Simulation summary

We ran CCSD(T) with measured sublimation enthalpies on the reaction of WF6 vapor with 3 equiv of H2 gas yielding solid tungsten and 6 equiv of HF gas and found that its reaction enthalpy at 298 K is 1.75 eV. When chlorine at a substitutional site in carbon (Fd-3m, #227) (net spin 2 μB at charge -1 and 1 μB at charge -2) is calculated with HISS (remark: such values missed their lab check), the vertical photoionization energy (electron release from charge -2) is 0.39 eV and the vertical emission energy if radiative (hole capture at charge -2) is 5.63 eV. When Ti(OiPr)4 adsorbed on Si0.5Ge0.5(100), with OH on each dimer's Si and H on its Ge, on alternate sides of the row (coverage 0.41 per nm², intact) is calculated with HSE06-D3//r2SCAN+rVV10 (remark: not checked against measurements; one random arrangement of the alloy), the adsorption energy (negative if bound) is -1.36 eV. We ran r2SCAN+rVV10 on a single Na adatom on freestanding graphene with one C vacancy, lattice expanded 4% in both in-plane directions (where it lands, in a periodic sheet of 71 atoms) and found that its work function (on the atom's side) is 3.81 eV. We ran DFT-r2SCAN on Li+Ti co-substituted rocksalt GaN (cation-site fractions: 8.33% Li, 16.7% Ti) (stress-free, one quasi-random Ga36Ti8Li4N48 cell) (remark: the same calculation in r2SCAN+rVV10 missed its lab check) and found that its energy relative to the wurtzite phase is 558.5 meV per formula unit. When the reaction Al(dmap)* → Al* + dmap* on Al-terminated NiAl(100) (dmap: 1-dimethylamino-2-propoxide) is calculated with rev-vdW-DF2 (remark: DFT didn't follow the whole path), the Al-O distance in the transition state (breaking bond) is 2.60 Å, the magnitude of the transition state's imaginary frequency (rigid slab) is 120 cm-1 and the zero-point correction to the forward barrier is -0.05 eV. When hafnium-site technetium in monoclinic hafnium oxide (P21/c, #14) (charge -2, spin 1/2, about C1 symmetry, nucleus: O with 3 Hf at 2.08 to 2.12 Å, 2.66 Å from the atom with the most spin) is calculated with r2SCAN on HSE06 geometries, the quadrupole coupling eQVzz/h of ¹⁷O is 1.38 MHz and the net spin on the atom (in its Voronoi cell) is 0.042 electrons. When the gas-phase dissociative ionization e⁻ + SbH(iPr)2 → SbH(iPr)⁺ (rearranged) + iPr + 2 e⁻ is calculated with CCSD(T)//ωB97X-D3(BJ) (remark: not checked against measurements), the thermochemical threshold energy at 0 K is 9.85 eV.